DFT results

CAM-B3LYP+SOC gives SrPbCr₂O₈ (I4̄m2, No. 119) a bulk modulus B0 of 64 GPa.
evGW0@r2SCAN predicts that Sr₄MgZnSb₄ (Cm, No. 8) (under biaxial strain of +0.75% in the (001) plane) has a computed energy band gap of 1.34 eV.